DFT results

compound  space group  system  method  remark  computed electronic band gap of the surface [eV]
trigonal Bi2Mg4O9  P-3c1  (10-10) slab, O-terminated, with Mg2O, O, O and Bi2O beneath  r2SCAN  -  1.58
MgNbF6  C2/m  (021) surface, ending in half a plane of F over half a plane of Mg, F, half a plane of F and Nb  r2SCAN  -  0.33
trigonal KScMo2O8  P-3m1  (0001) slab, terminated by half a layer of KO2, with Mo beneath  r2SCAN  -  4.11
Rb2MoS4  Pnma  (101) surface, ending in 2 S over Rb  r2SCAN+rVV10  -  1.35
rhombohedral KLuS2  R-3m  (10-14) slab, S-terminated, with KLu beneath  r2SCAN  -  2.70
wurtzite BeTe  P63mc  (21-30) surface, ending in BeTe over BeTe  r2SCAN  -  2.41
cubic RbSm3F10  Fm-3m  (110) slab, terminated by F (out of 5 F), with 2 F, 2 Sm, 4 F (out of 5 F) and Rb2Sm2F6 beneath  r2SCAN  4f levels left out  6.73
K2Mn3S4  P2/c  (001) surface, ending in half a plane of K over Mn  r2SCAN  -  1.26
orthorhombic Cs2AgCl3  Pnma  (012) slab, Cs-terminated, with AgCl2, Cs and Cl beneath  r2SCAN+rVV10  -  3.43
Sr2CaTeO6  P21/c  (010) surface, ending in O over O and SrO  r2SCAN  -  3.07
monoclinic Ba3NF3  P2_1/m  (10-1) slab, F-terminated, with F and Ba beneath  r2SCAN  -  1.08
orthorhombic BaCaSn2O6  Pmn2_1  (010) slab, terminated by 2 O, with BaSn2O beneath  r2SCAN  -  1.90
nitratine (NaNO3)  R-3c  (0001) surface, ending in half a plane of Na over NO3  r2SCAN  -  3.47
Cd4BeS5  I-4  (210) surface, ending in S over Cd4BeS3  r2SCAN  -  2.04
orthorhombic DySBr  Pmmn  (013) slab, Br-terminated, with half a layer of S, Dy and Br beneath  r2SCAN+rVV10  4f levels left out  3.14
columbite-type MgV2O6  Pbcn  (010) slab, terminated by 2 O, with 2 O, 2 O and MgV2 beneath  r2SCAN  -  2.32